DFT results

According to ωB97X-D3(BJ), the gas-phase reaction WBr3I2 + HI → WBr2I3 + HBr has a ΔS_rxn at 298 K and 1 bar of 4.2 J/(mol K) and a reaction zero-point energy change ΔE_ZPE of 1.3 kJ/mol.
At the DFT-r2SCAN level, substitutional Fe on the Ga site at the As-core undissociated 60° dislocation in GaAs (F-43m) (Burgers vector 1/2⟨110⟩, line along ⟨110⟩, glide plane (111), core structure: glide set, with a 5/7 ring and a single period, one defect per 16.0 Å of line) (remark: this method missed its lab check in Si; includes the potential of a charged line, which depends on the cell) shows a defect–dislocation interaction energy, attraction counted as positive, Fermi energy 0.16 eV above the valence band edge of 0.60 eV and a defect–dislocation interaction energy, attraction counted as positive, Fermi energy 0.72 eV above the valence band edge of 0.33 eV.
According to LAK on r2SCAN geometries, an In atom (neighbours O at 2.05, 2.06, 2.11 and 2.23 Å; H at 2.10 Å; nearest metal In at 3.30 Å; 2.1 Å from the defect) at an O vacancy holding two H (charge +2; as one H on metal and a hydroxyl; the missing O was bonded to 4 In; nearest metals In at 2.2 Å, In at 2.2 Å, In at 2.2 Å, In at 2.7 Å and In at 3.8 Å) in amorphous oxide of In and Ga in the atomic ratio 3:1 (remark: such values missed their lab check, which had only other elements; a learned potential made the glass) has a quadrupole coupling constant C_Q of ¹¹⁵In of 168 MHz and an electric field gradient asymmetry parameter of 0.70.
At the PBEsol on r2SCAN geometries level, an Na atom dissolved interstitially in amorphous Ru46W28N26 (largest interstitial voids as initial sites, relaxed, arithmetic mean over sites) (remark: not checked against measurements; a learned potential made the glass; the glass settled further at some sites) shows a solution energy relative to bulk Na of 0.69 eV.